Relaxed structures from a DFT study of Cd on Ga's site next to Ge on Ga's site in GaN (P63mc)

They can include metastable forms, forms that only their symmetry keeps from distorting, and reference structures, such as a clean host or a free molecule. Many lattices were held, and may come from another functional. Learned potentials proposed many of the starting structures, and made any amorphous part.

A supercell with the defect (1 Cd, 76 Ga, 1 Ge and 78 N atoms, charge +1, net moment 1 μB), relaxed in HSE06:
156
Lattice="11.1438 -2.7574 5.1846 -1.592 -8.2721 10.3692 6.3679 -5.5148 -10.3692" pbc="T T T"
N 7.954 -6.432 -8.418
Ga 6.369 -7.363 -7.768
N 6.375 -7.355 -5.817
N 12.743 -7.359 -5.826
N 9.556 -7.35 -5.829
N 4.781 -4.59 -5.841
Ga 6.371 -9.19 -5.166
Ga 4.781 -6.432 -5.192
Ga 7.967 -6.432 -5.192
Ga 11.145 -6.436 -5.185
N 6.365 -9.192 -3.192
N 9.565 -9.186 -3.243
N 12.742 -9.191 -3.234
N 15.923 -9.2 -3.23
N 4.767 -6.421 -3.246
N 7.973 -6.423 -3.246
N 11.148 -6.432 -3.233
N 3.182 -3.671 -3.237
N 6.368 -3.678 -3.231
Ga 4.75 -10.13 -2.625
Ga 7.99 -10.124 -2.606
Ga 11.15 -10.108 -2.59
Ga 14.323 -10.116 -2.59
Ga 9.554 -7.352 -2.595
Ga 12.731 -7.357 -2.593
Ga 15.893 -7.374 -2.597
Ga 6.369 -7.315 -2.608
Ga 4.769 -4.588 -2.59
Ga 7.964 -4.591 -2.588
N 4.599 -10.273 -0.669
N 8.138 -10.214 -0.684
N 6.363 -7.138 -0.684
N 6.3 -12.835 -0.62
N 11.19 -10.114 -0.641
N 14.343 -10.11 -0.643
N 3.191 -7.366 -0.638
N 9.555 -7.352 -0.639
N 12.743 -7.351 -0.641
N 7.981 -4.557 -0.639
N 11.148 -4.593 -0.637
N 4.752 -4.549 -0.64
N 3.169 -1.815 -0.641
Cd 6.377 -9.175 -0.07
Ge 4.738 -11.978 -0.017
Ga 7.996 -11.968 0.001
Ga 11.146 -11.951 -0.009
Ga 14.326 -11.946 -0.007
Ga 9.601 -9.196 -0.007
Ga 12.759 -9.19 0
Ga 4.759 -6.384 -0.005
Ga 7.979 -6.392 -0.006
Ga 11.148 -6.434 -0.004
Ga 14.328 -6.431 -0.003
Ga 3.167 -3.657 0
Ga 6.37 -3.675 -0.006
Ga 1.578 -0.934 0.005
N 4.767 -11.957 1.876
N 11.138 -11.949 1.948
N 14.319 -11.947 1.95
N 3.171 -9.193 1.949
N 9.553 -14.714 1.953
N 7.96 -11.957 1.951
N 9.564 -9.191 1.953
N 12.743 -9.19 1.955
N 1.593 -6.434 1.952
N 4.769 -6.424 1.954
N 7.967 -6.427 1.954
N 11.145 -6.435 1.952
N 3.174 -3.672 1.954
N 6.368 -3.679 1.951
N 9.556 -3.674 1.959
N 6.373 -9.189 2.203
Ga 6.38 -12.878 2.586
Ga 9.56 -12.881 2.591
Ga 12.726 -12.867 2.586
Ga 4.719 -10.124 2.607
Ga 8.023 -10.139 2.618
Ga 11.158 -10.112 2.591
Ga 14.333 -10.108 2.588
Ga 9.556 -7.352 2.591
Ga 12.738 -7.352 2.589
Ga 3.182 -7.347 2.591
Ga 6.368 -7.282 2.618
Ga 1.589 -4.596 2.597
Ga 4.769 -4.583 2.59
Ga 7.962 -4.588 2.589
Ga 11.145 -4.602 2.588
Ga 3.185 -1.839 2.591
Ga 6.368 -1.844 2.588
N 6.358 -12.861 4.528
N 9.538 -12.872 4.542
N 12.692 -12.873 4.541
N 1.591 -10.108 4.544
N 4.769 -10.122 4.546
N 11.144 -10.11 4.546
N 3.187 -7.355 4.544
N 9.549 -7.353 4.546
N 12.734 -7.355 4.544
N 4.776 -4.594 4.543
N 7.959 -4.596 4.544
N 11.142 -4.603 4.545
N 14.356 -15.639 4.566
N 7.968 -10.114 4.563
N 6.365 -7.344 4.564
N 1.591 -4.595 4.554
Ga 12.715 -14.697 5.185
Ga 4.773 -11.959 5.195
Ga 7.954 -11.958 5.189
Ga 14.27 -11.957 5.182
Ga 11.118 -11.946 5.184
Ga 3.175 -9.188 5.188
Ga 6.368 -9.192 5.182
Ga 9.562 -9.185 5.193
Ga 12.738 -9.193 5.182
Ga 1.592 -6.437 5.177
Ga 4.766 -6.426 5.193
Ga 7.966 -6.434 5.193
Ga 11.145 -6.445 5.185
Ga 3.187 -3.672 5.179
Ga 6.366 -3.68 5.186
Ga 9.549 -3.716 5.193
N 12.736 -14.705 7.133
N 7.96 -11.947 7.135
N 11.136 -11.948 7.136
N 3.186 -9.197 7.135
N 6.366 -9.193 7.132
N 9.554 -9.188 7.143
N 1.59 -6.45 7.133
N 4.773 -6.434 7.142
N 7.961 -6.436 7.143
N 11.144 -6.435 7.139
Ga -0.006 -7.351 7.749
Ga 9.548 -12.868 7.778
Ga 12.717 -12.867 7.779
Ga 1.592 -10.11 7.773
Ga 4.778 -10.113 7.777
Ga 7.959 -10.109 7.772
Ga 11.144 -10.111 7.773
Ga 3.186 -7.362 7.777
Ga 6.366 -7.356 7.776
Ga 9.554 -7.351 7.783
N 4.783 -10.113 9.729
N 7.965 -10.1 9.726
N 11.147 -10.112 9.726
N 3.192 -7.39 9.728
N 6.37 -7.356 9.729
N 9.558 -7.347 9.739
Ga 9.556 -9.189 10.349
Ga 7.973 -11.932 10.366
Ga 11.143 -11.948 10.367
Ga 3.193 -9.21 10.369
Ga 6.371 -9.191 10.366
N 11.142 -11.946 12.328
N 6.371 -9.195 12.329
N 9.549 -9.204 12.305
Ga 7.961 -10.114 12.938
